ωB97M(2)//PBE0-D3(BJ) gives the gas-phase reaction MoF6 → MoF5 + F a reaction enthalpy at 298 K of 365.6 kJ/mol.

transition-state theory on r2SCAN+rVV10 predicts that (cyclopentadienyl)tris(dimethylamido)hafnium adsorbed on a full inhibitor layer of trimethoxy(propyl)silane (bound by Si(nPr)(OMe)3 → SiC5H13O2* + CH2O* + ½ H2; 2.0 per nm²) on clean tungsten (110) surface (A = 1.48 nm² per cell) (remark: not checked against measurements; with estimated vibrations) has a Arrhenius activation energy of molecular desorption (250 °C) of 0.81 eV, a log10 of the prefactor of molecular desorption in s⁻¹ (250 °C) of 19.1, a log10 of the rate constant of molecular desorption in s⁻¹ (150 °C) of 9.5, a log10 of the rate constant of molecular desorption in s⁻¹ (250 °C) of 11.4 and a log10 of the rate constant of molecular desorption in s⁻¹ (350 °C) of 12.6.